DFT results

Task: estimate the r2SCAN result for tetragonal Ti2Ge (#139).
Answer: formation enthalpy -0.52 eV atom⁻¹

Q: What does PBEsol give for trigonal Zn2KRbP2 (#164)?
A: The formation enthalpy is -0.43 eV atom⁻¹.

Task: estimate the MACE-MPA-0 (machine-learned potential) result for tetragonal CsHI2 (#140).
Answer: formation enthalpy -0.94 eV atom⁻¹

Q: What does r2SCAN give for TiTa4NbC6 (P3m1)?
A: The formation enthalpy is -0.80 eV atom⁻¹.

Task: estimate the HSE06 result for tetragonal Zn2NiCu (#123).
Answer: formation enthalpy -0.18 eV atom⁻¹

Q: What does r2SCAN give for PbCdSn2S4 (P2/m)?
A: The formation enthalpy is -0.53 eV atom⁻¹.

Task: estimate the r2SCAN+D3(BJ) result for monoclinic ZrTiS3Se (#8).
Answer: formation enthalpy -1.64 eV atom⁻¹

Task: estimate the SCAN+rVV10 result for rhombohedral Al4ZnMgO8 (#160) (remark: doubtful: it includes the strain energy of another functional's geometry).
Answer: formation enthalpy -3.17 eV atom⁻¹

Q: What does vdW-DF3-opt2 give for orthorhombic In5As4Sb (#44)?
A: The formation enthalpy is -0.17 eV atom⁻¹.

Q: What does r2SCAN+D3(BJ) give for YRh (P63/mmc)?
A: The formation enthalpy is -0.79 eV atom⁻¹.
In the lab, YRh (Pm-3m) shows a formation enthalpy of -152 kJ/mol (298 K, high temperature calorimetry).

Task: estimate the rSCAN result for tetragonal CuRuZrMg (#99).
Answer: formation enthalpy -0.25 eV atom⁻¹

Task: estimate the PBEsol result for orthorhombic NiCoPdPt (#74).
Answer: formation enthalpy -0.01 eV atom⁻¹